At the rev-vdW-DF2 level, the reaction Rh(acac)(CO)2* → Rh(CO)2* + acac* on Rh(111) precovered with 5.7 NH per nm² (1.57 nm² cell, acac: acetylacetonate) (remark: DFT didn't follow the whole path) shows a Rh–O distance in the transition state, breaking bond of 2.67 Å, a TS imaginary mode frequency with a frozen slab (absolute value) of 88 cm-1, a net adsorbate charge at the transition state from Bader analysis of -0.90 e and a zero-point energy contribution to the forward activation barrier of -0.08 eV.